{"compound": "inward diffusion of S at the Si-terminated hexagonal MoSi2(10-11) surface", "system": "1.4 S atoms/nm², from its most stable site on the surface to that up to 2.15 Å deep", "method": "RPBE on rescaled rev-vdW-DF2 geometries", "remark": "not checked against measurements; the saddle leads to a state with a displaced host atom", "overall energy barrier without zero-point correction [eV]": 5.36}
{"compound": "SiH4 adsorbed on Si-terminated Mo3Si(110) precovered with 5.9 I per nm²", "system": "1.35 nm² cell", "method": "rev-vdW-DF2", "remark": "this method missed its lab check on clean surfaces", "adsorption energy E_ads (negative = bound) [eV]": -0.16}
{"compound": "HfO2 with the monoclinic P21/c structure and dual cation substitution by Si (6.25%) and Ti (6.25%)", "system": "zero external stress, random alloy modelled by one Hf28Si2Ti2O64 SQS", "method": "r²SCAN+rVV10", "remark": "a more distorted form of the stress-free monoclinic phase is lower", "CN_eff(Si)": 4.9, "mean Si bond length [angstrom]": 1.783, "CN_eff(Hf)": 6.5, "mean Hf bond length [angstrom]": 2.110, "CN_eff(Ti)": 5.8, "mean Ti bond length [angstrom]": 1.993}
{"compound": "Si(110)–H surface", "system": "band of the Si-H stretch of SiH bonded to Ge and two Si (one mode per cell) at the reacting site before the step H* + H* → H2(g) (at two bonded surface atoms (Ge-H and Ge-H)), A_cell = 1.3 nm²", "method": "r²SCAN+rVV10", "remark": "not checked against measurements", "IR intensity per cell with the field normal to the surface [km/mol]": 11}
{"compound": "gaseous Cu(acac)(thf)", "system": "name: (acetylacetonato)(tetrahydrofuran)copper", "method": "G0W0@ωB97X-D3(BJ)//ωB97X-D3(BJ)", "remark": "not checked against measurements", "negative of the energy of occupied level 1 relative to vacuum, counted from the highest, degenerate levels grouped [eV]": 6.8, "negative of the energy of occupied level 2 relative to vacuum, counted from the highest, degenerate levels grouped [eV]": 7.7, "negative of the energy of occupied level 3 relative to vacuum, counted from the highest, degenerate levels grouped [eV]": 8.0, "negative of the energy of occupied level 4 relative to vacuum, counted from the highest, degenerate levels grouped [eV]": 8.3, "negative of the energy of occupied level 5 relative to vacuum, counted from the highest, degenerate levels grouped [eV]": 8.5, "negative of the energy of occupied level 6 relative to vacuum, counted from the highest, degenerate levels grouped [eV]": 9.6}
{"compound": "Ti3AlC(001)/m-HfO2(001)/Ti3AlC(001) stack", "system": "Hf atom (bonded to 4 O at 1.98 to 2.47 Å, 1 Al at 2.97 Å and 1 Ti at 3.19 Å; 3.4 Å from the defect's centre; 2.6 Å into the monoclinic HfO2(001) from the electrode's outer plane) at F on O's site (2.7 Å into the monoclinic HfO2(001) from the electrode's outer plane) in a stack", "method": "r²SCAN", "remark": "one small model of the interface; atoms move off their sites; the stack's own moments are left out", "Hf Bader charge (ground state) [e]": 1.84, "number of extra electrons on the core-ionised atom in bands within approximately 1 eV of the Fermi level": 0.71}
{"compound": "otherwise Cl-covered Ge(001)-2×1", "system": "reaction SiCl4(g) → SiCl3* + Cl* (dissociative adsorption) at the two atoms of one dimer (bare Ge and bare Ge), 2.56 nm² cell", "method": "RPBE//r²SCAN+rVV10", "remark": "r2SCAN+rVV10 missed its lab check on barriers", "surface reaction barrier from the adsorbed reactant, E_act [eV]": 1.06, "apparent barrier referenced to separated reactants [eV]": 1.34, "barrier for the reverse reaction [eV]": 1.17, "overall barrier height, largest energy difference between any state and a later, higher one [eV]": 1.34}
{"compound": "organosilica glass (SiCOH) with Si:CH3 = 3:1 (model composition Si30C10O55H30)", "system": "reaction Si-CH3 + CH3OH → Si-OCH3 + CH4 of one molecule with one Si-CH3 bond, at one 1.83 Å bond picked as typical, with the attacked Si bonded to O at 1.61, O at 1.62, O at 1.64 and C at 1.83 Å, and the leaving C to 3 H and 1 Si at angles of 110°, 111° and 112° to the bond, before the molecule comes", "method": "r²SCAN+rVV10", "remark": "the glass is a bond-switching model", "attacked-Si Bader charge [e]": 3.16, "atoms-in-molecules (AIM) net charge of the leaving carbon [e]": -0.74}